r2SCAN predicts that cubic TiCrIrAl (F-43m) has a calculated energy gap of 0.00 eV.
HSE06 predicts that orthorhombic Ac2In(SH)S4 (Cmc21) has a calculated energy gap of 2.35 eV.